AgMg2GaS4 in I-42m, (101) surface, ending in half a plane of Ag over S, from the bulk band edges | HSE06 hybrid DFT | EA 3.37 eV
pseudowollastonite-type YSiO$_{2}$N in #15, yttrium-site magnesium (MgY), crystallographic site 4e, x/a = 0, y/b = 0.01, z/c = 0.25 | DD-RSH-CAM (remark: further charges may be stable; By its imaginary polar vibration the perfect crystal would distort at 0 K, and these numbers are for the undistorted form) | (0/−) level relative to the valence band maximum 2.19 eV | (0/−) level's depth below the conduction band minimum 4.92 eV
indium(III) arsenide, indium-site potassium (KIn), at the chemical potential limit most favorable to the defect | r2SCAN+rVV10 with HSE06 band edges (remark: further charges may be stable) | defect formation energy at the valence band maximum (q = 0) 2.88 eV | defect formation energy at the valence band maximum (q = -1) 3.42 eV | defect formation energy at the valence band maximum (q = -2) 4.13 eV
beta-gallium(III) oxide, complex of gallium-site beryllium and gallium-site aluminum (BeGa–AlGa) | HSE06 hybrid DFT | binding energy of the complex (positive means attraction) for Al$_\text{Ga}^{×}$ + Be$_\text{Ga}^{•}$ → (Al$_\text{Ga}$-Be$_\text{Ga}$)$^{•}$ 0.01 eV | binding energy of the complex (positive means attraction) for Al$_\text{Ga}^{×}$ + Be$_\text{Ga}^{×}$ → (Al$_\text{Ga}$-Be$_\text{Ga}$)$^{×}$ -0.01 eV | binding energy of the complex (positive means attraction) for Al$_\text{Ga}^{×}$ + Be$_\text{Ga}$′ → (Al$_\text{Ga}$-Be$_\text{Ga}$)′ -0.02 eV
monoclinic CH$_{2}$HgN$_{5}$ in #14 | r2SCAN+rVV10 | exfoliation energy normalised by in-plane area 19.2 meV/Å^2 | exfoliation energy E$_{exf}$ 74 meV per atom | IE (monolayer) 5.85 eV | electron affinity (EA) of a single layer 2.20 eV
(112)-oriented tetragonal Cu$_{2}$HgSiSe$_{4}$ surface in #121, outermost layer Se, subsurface Cu$_{2}$HgSi, from the bulk band edges | r2SCAN meta-GGA | ionization potential 5.95 eV
β-GaS in P63/mmc, interstitial H | r2SCAN+rVV10 with HSE06 band edges | zero-phonon transition energy for electron capture by the q = 0 defect 1.43 eV | lattice relaxation energy for electron capture by the 0 charge state 0.32 eV | mean energy of the phonons coupled to electron capture by a center of charge 0 47 meV | Huang–Rhys factor S (lower bound, electron capture, q = 0) 6.8 | classical activation energy for non-radiative electron capture by a centre of charge 0 0.97 eV | PL peak position for radiative electron capture by the 0 charge state 1.11 eV
yttria, diffusion of oxygen-site nitrogen via oxygen vacancies, bixbyite, singly negative | RPA+ on r2SCAN's orbitals (remark: At the highest saddle the closed shell isn't the lowest electronic state; r2SCAN's gap at that k-point is only 0.29 eV in one structure, and the RPA is unsure at small gaps; this method missed its lab check) | barrier to long-range migration in 3D 2.47 eV
stibioclaudetite (SbAsO3) in P21/c, Te on Sb's site, in the growth that favours it most | r2SCAN+rVV10 with HSE06 band edges | defect formation energy at the valence band maximum (q = +1) -0.97 eV | defect formation energy at the valence band maximum (q = 0) 2.12 eV | defect formation energy at the valence band maximum (q = -1) 4.86 eV | defect formation energy at the valence band maximum (q = -2) 8.59 eV | defect formation energy at the valence band maximum (q = -3) 11.74 eV
Y2CuFeO6 in P21/c, (010) surface, ending in 2 O over Y, from the bulk band edges | r2SCAN+U | EA 5.18 eV
spinel tin(IV) nitride, tin-site gallium (GaSn), 8a site (0.12, 0.12, 0.12), in equilibrium with the host's decomposition products | r2SCAN with HSE06 band edges | defect formation energy at the valence band maximum (q = +2) 1.84 eV | defect formation energy at the valence band maximum (q = +1) 2.53 eV | defect formation energy at the valence band maximum (q = -1) 2.85 eV
monoclinic rubidium tungstate in #12, tungsten-site tantalum (TaW) | r2SCAN with HSE06 band edges (remark: further charges may be stable) | zero-phonon transition energy for electron capture by the q = 0 defect 3.65 eV | lattice relaxation energy for electron capture by the 0 charge state 0.92 eV | mean energy of the phonons coupled to electron capture by a center of charge 0 46 meV | Huang–Rhys factor S (lower bound, electron capture, q = 0) 20.0 | classical activation energy for non-radiative electron capture by a centre of charge 0 2.01 eV | PL peak position for radiative electron capture by the 0 charge state 2.72 eV
trigonal GeSi$_{2}$H in #164 | r2SCAN+rVV10 | monolayer thickness excluding van der Waals radii 10.16 Å | layer strain upon isolation from the bulk 0.0 % | stacking period per layer in the parent crystal 11.33 Å | shortest interatomic distance between layers 2.54 Å
La3Gd5O12 in I212121, (111) surface, ending in 3 O over 6 O, from the bulk band edges | r2SCAN meta-GGA | EA 1.44 eV
tetragonal Cu$_{2}$GaAlSe$_{4}$ in #121, copper antisite on the gallium site (CuGa) | r2SCAN with HSE06 band edges (remark: further charges may be stable) | (−/2−) level relative to the valence band maximum 1.12 eV | (−/2−) level's depth below the conduction band minimum 0.24 eV
rhombohedral Na$_{2}$SeI$_{6}$ in #148 | HSE06 hybrid DFT | calculated E$_{g}$ (1L) 2.71 eV
ScZr2 in Cmcm, (110) surface, ending in ScZr over 2 Zr | r2SCAN meta-GGA | work function 3.14 eV
low quartz (silicon dioxide), complex of the silicon vacancy and silicon-site carbon (VSi–CSi) | r2SCAN meta-GGA (remark: C_Si–v_Si(-4) may not be converged; C_Si–v_Si can rearrange into a lower defect; v_Si(-4) may not be converged) | binding energy of the complex (positive means attraction) for C$_\text{Si}^{×}$ + V$_\text{Si}$′′′′ → (C$_\text{Si}$-V$_\text{Si}$)′′′′ 1.08 eV
Sr3Ga2As4 in C2/c, (001) surface, ending in half a plane of Sr over GaAs, from the bulk band edges | HSE06 hybrid DFT | ionization potential 3.64 eV
ZnTe in P63mc, O on Te's site, site 2b at 1/3 2/3 0.84 | r2SCAN+rVV10 with HSE06 band edges | ZPL energy for hole capture by the -1 charge state 1.81 eV | reorganization energy for hole capture by the q = -1 defect 0.11 eV | average vibrational quantum for hole capture by a center of charge -1 22 meV | lower bound to the Huang-Rhys S factor for hole capture at a centre in charge state -1 5.1 | classical barrier ΔE$_{b}$ for non-radiative hole capture in the -1 charge state 6.30 eV | luminescence band maximum for radiative capture of a hole by the defect with charge -1 1.70 eV
wurtzite ZnO in P63mc, F on O's site next to interstitial H | PBE0 (remark: F_O–H_i(+2) is lower with its parts further apart) | (2+/0) level relative to the valence band maximum 2.79 eV
(110)-oriented orthorhombic Sc$_{2}$SiS surface in #63, outermost layer Sc, subsurface S, Sc and Si | r2SCAN meta-GGA | surface formation energy 1.56 J/m2
P-phase copper(I) tetrathiomolybdate, copper vacancy (VCu), at the chemical potential limit most favorable to the defect | r2SCAN+rVV10 with HSE06 band edges (remark: further charges may be stable) | defect formation energy E^f for a mid-gap Fermi level 0.98 eV
Ni2Pt in C2/m, (11-2) surface, ending in Ni2Pt over Ni2Pt | r2SCAN meta-GGA | work function 4.96 eV
scheelite-type potassium periodate, potassium-site strontium (SrK) | DD-RSH-CAM (remark: further charges may be stable) | (+/0) level relative to the valence band maximum 6.21 eV | (+/0) level's depth below the conduction band minimum 1.28 eV
LaV$_{0.75}$Pd$_{0.25}$O$_{3}$ in #14, substitutionally disordered alloy | r2SCAN+U | mean abs. μ$_{spin}$ in Pd spheres 0.62 Bohr magnetons | mean abs. μ$_{spin}$ in V spheres 1.25 Bohr magnetons
BaNb0.25Sn0.75O3 in Pm-3m, random alloy | r2SCAN meta-GGA | mean abs. μ$_{spin}$ in Nb spheres 0.35 Bohr magnetons
In2AlP3 in I-4m2 | r2SCAN meta-GGA | mean atomic volume 23.9 Å³/atom
hexagonal Y$_{3}$Ni$_{7}$B$_{2}$ in #194, neutral boron vacancy (VB), 2b site (0, 0, 0.25), under B-rich conditions | r2SCAN meta-GGA | defect formation enthalpy ΔH$_{f}$ 1.12 eV
(001)-oriented monoclinic BaSi$_{2}$O$_{4}$(OH)$_{2}$·2H$_{2}$O surface in #14, outermost layer H (out of O$_{3}$H), subsurface O (out of SiOH), H, SiH (out of SiOH), H, 3 O (out of O$_{3}$H) and BaO, from the bulk band edges | r2SCAN meta-GGA | ionization potential 7.22 eV
tetragonal yttrium thiophosphate in #142, yttrium vacancy (VY), 8a (0, 0.25, 0.38) | HSE06 hybrid DFT | (2+/+) level relative to the valence band maximum 0.07 eV | (2+/+) level's depth below the conduction band minimum 3.13 eV | (+/−) level relative to the valence band maximum 1.20 eV | (+/−) level's depth below the conduction band minimum 2.01 eV | (−/3−) level relative to the valence band maximum 1.58 eV | (−/3−) level's depth below the conduction band minimum 1.63 eV
tetragonal Be$_{4}$Te$_{3}$Se in #115, selenium vacancy (VSe), at the chemical potential limit most favorable to the defect | r2SCAN with HSE06 band edges | defect formation energy at the valence band maximum (q = +2) 0.51 eV | defect formation energy at the valence band maximum (q = +1) 1.87 eV | defect formation energy at the valence band maximum (q = 0) 3.43 eV | defect formation energy at the valence band maximum (q = -1) 5.70 eV | defect formation energy at the valence band maximum (q = -2) 7.66 eV | defect formation energy at the valence band maximum (q = -3) 10.50 eV